Calculated properties

When Sr2ZnAl [R3m] is calculated with HSE06, the computed band gap is 0.00 eV.